Compound	Case	Theory	Remark	Oxygen K-edge absorption threshold shift ΔE relative to the same atom in the absence of the defect [eV]	O K-edge absorption centroid shift relative to the same atom without the defect [eV]
amorphous InGaZnO₄ with a low mass density of 5.53 g cm⁻³	O atom (neighbours Ga at 1.91 Å (which has 4 O), Zn at 1.98 Å (4 O), Zn at 2.06 Å (4 O), In at 2.27 Å (5 O); 2.33 Å from the defect) at an O vacancy (charge +2; the missing O was bonded to 1 Ga and 2 Zn; nearest metals Zn at 2.2 Å, Ga at 2.3 Å, Zn at 2.5 Å, Zn at 3.1 Å and Ga at 3.7 Å)	LAK with a full core hole on r2SCAN geometries	such values missed their lab check; a learned potential made the glass	0.29	-0.24
amorphous indium gallium zinc oxide with an atomic ratio of In:Ga:Zn = 10:1:1	O atom (neighbours Zn at 1.99 Å (which has 4 O), Zn at 2.07 Å (5 O), In at 2.13 Å (4 O), In at 2.16 Å (4 O); 2.43 Å from the defect) at an O vacancy (charge 0; the missing O was bonded to 4 In; nearest metals In at 2.0 Å, In at 2.0 Å, In at 2.5 Å, In at 3.0 Å and Zn at 3.4 Å)	LAK with a full core hole on r2SCAN geometries	such values missed their lab check; a learned potential made the glass; it may ionize in a larger cell	-0.40	-0.63
amorphous InZnO_x (In/Zn = 1/1)	O atom (of a hydroxyl; neighbours In at 2.15 Å (which has 6 O), In at 2.24 Å (5 O), In at 2.36 Å (6 O); H at 1.065 Å; 1.06 Å from the defect) at interstitial H (charge +1; as a hydroxyl; nearest metals In at 2.6 Å, In at 2.6 Å, In at 2.7 Å, In at 2.8 Å and In at 2.8 Å)	r2SCAN with a full core hole	such values missed their lab check; a learned potential made the glass; includes a lasting rearrangement of the glass	0.91	0.72
amorphous indium gallium zinc oxide with an atomic ratio of In:Ga:Zn = 1:1:2	O atom (of a hydroxyl; neighbours Ga at 1.87 Å (which has 4 O), Zn at 1.93 Å (4 O); H at 1.012 Å; 1.01 Å from the defect) at interstitial H (charge +1; as a hydroxyl; nearest metals Zn at 2.3 Å, Ga at 2.4 Å, Ga at 2.7 Å, Zn at 2.9 Å and Zn at 3.1 Å)	r2SCAN with half a core hole	such values missed their lab check; a learned potential made the glass; includes a lasting rearrangement of the glass	1.94	1.60